Task: estimate the PET-MAD-S 1.6 (machine-learned potential) result for Sn substituting for As in Ba2As in Pnma (1 in 8).
Answer: substitution energy E_sub 0.66 eV

Q: What does PBEsol give for a Hg-on-Tl substitution (Hg_Tl) in NaTl₂AlF₆ in Fm3̄m, #225 (substituted fraction x = 1/8)?
A: The substitution energy E_sub is 2.45 eV.

Q: What does PET-OMat-S (machine-learned potential) give for a Ti-on-Zr substitution (Ti_Zr) in Zr₆C₂N in P3̄1m, #162 (substituted fraction x = 1/18)?
A: The substitution energy E_sub is 0.18 eV.

Q: What does PET-OMat-S (machine-learned potential) give for an As-on-Se substitution (As_Se) (next to 2 Ta and 1 Zr) in Zr₂TaSe₆ in P1̄, #2 (substituted fraction x = 1/24) (remark: doubtful: it includes the strain energy of another functional's geometry)?
A: The substitution energy E_sub is 1.20 eV.

Task: estimate the r2SCAN result for a Ge-on-Ni substitution (Ge_Ni) in nickel tantalate in P4₂/mnm, #136 (substituted fraction x = 1/4).
Answer: substitution energy E_sub 1.50 eV

Q: What does PBEsol give for S substituting for O (next to 2 Ge and 1 Sn) in SnGeO4 in Cmmm (1 in 16)?
A: The substitution energy E_sub is 3.71 eV.

Task: estimate the PBEsol result for a Sb-on-P substitution (Sb_P) in Ga₄Al₂PAs₅ in R3, #146 (substituted fraction x = 1/4).
Answer: substitution energy E_sub 0.73 eV

Q: What does rev-vdW-DF2 give for a Mg-on-W substitution (Mg_W) in tungsten hemicarbide in P3̄1m, #162 (substituted fraction x = 1/18) (remark: doubtful: it includes the strain energy of another functional's geometry)?
A: The substitution energy E_sub is 0.13 eV.

Task: estimate the r2SCAN result for a Sn-on-Ga substitution (Sn_Ga) in ZrGaAl₂ in I4/mmm, #139 (substituted fraction x = 1/9).
Answer: substitution energy E_sub 0.53 eV

Task: estimate the PET-OMat-S (machine-learned potential) result for a Co-on-Ir substitution (Co_Ir) in TiIrCuAl in F4̄3m, #216 (substituted fraction x = 1/8).
Answer: substitution energy E_sub 1.04 eV

Q: What does LDA give for a Zn-on-Ga substitution (Zn_Ga) in GaAl₃PAs₃ in Pmm2, #25 (substituted fraction x = 1/4) (remark: doubtful: it includes the strain energy of another functional's geometry)?
A: The substitution energy E_sub is 0.90 eV.

Q: What does r2SCAN give for Ag substituting for Au (next to 2 Au, 2 In and 3 Sn) in Au4InSn2 in Pbam (1 in 16)?
A: The substitution energy E_sub is 0.46 eV.